[r2SCAN meta-GGA] corundum (alumina), defect pair of substitutional La on the Al site and interstitial H, in its lowest form at each charge (remark: not checked against measurements): relaxation volume of the defect with charge +1, electron chemical potential at the VBM = 21.4 Å³, defect relaxation volume in charge state +1 at E_F = E_CBM = 29.3 Å³, sensitivity of the defect formation energy to biaxial tensile strain in the (001) plane, charge state +1, electron chemical potential at the VBM = -575 meV/%, strain derivative of the defect formation energy for uniaxial stress along [100] (tensile strain positive), charge state +1, E_F at the VBM, minimum over defect orientations = -217 meV/%, strain coefficient of the formation energy (tension positive) for uniaxial loading along [100] with free lateral relaxation, most positive over orientations, charge +1, Fermi level at E_V = -179 meV/%
[DD-r²SCAN] bixbyite indium oxide, defect pair of substitutional Sn on the In site and substitutional Zn on the In site, in its lowest form at each charge (remark: not checked against measurements): relaxation volume of the defect with charge 0 = -6.0 Å³, minimum dE_f/dε over defect orientations for biaxial tensile strain in the (001) plane, charge state 0 = 67 meV/%, maximum dE_f/dε over defect orientations for biaxial tensile strain in the (001) plane, charge state 0 = 72 meV/%, strain derivative of the defect formation energy for uniaxial stress along [110] (tensile strain positive), charge state 0, minimum over defect orientations = 8 meV/%, highest slope of formation energy vs. tensile strain among defect orientations, uniaxial stress along [110], charge 0 = 42 meV/%
[DD-r²SCAN] zinc-blende gallium arsenide, defect pair of a Ga-on-As antisite and substitutional O on the As site, in its lowest form at each charge (remark: the spin is unsure): relaxation volume of the defect with charge +1, electron chemical potential at the VBM = -8.9 Å³, defect relaxation volume in charge state +1 at E_F = E_CBM = 9.2 Å³, (dE_f/dε_∥)_min over orientations, (001) biaxial strain, tension positive, q = +1, E_F = E_VBM = -20 meV/%, (dE_f/dε_∥)_max over orientations, (001) biaxial strain, tension positive, q = +1, E_F = E_VBM = 93 meV/%, strain derivative of the defect formation energy for uniaxial stress along [110] (tensile strain positive), charge state +1, E_F at the VBM, minimum over defect orientations = -50 meV/%, strain coefficient of the formation energy (tension positive) for uniaxial loading along [110] with free lateral relaxation, most positive over orientations, charge +1, Fermi level at E_V = 113 meV/%
[HSE06 hybrid DFT] monoclinic hafnium oxide, defect pair of substitutional C on the O site and substitutional Ca on the Hf site, in its lowest form at each charge (remark: not checked against measurements): relaxation volume of the defect with charge -1, electron chemical potential at the VBM = 10.5 Å³, defect relaxation volume in charge state -1 at E_F = E_CBM = 10.5 Å³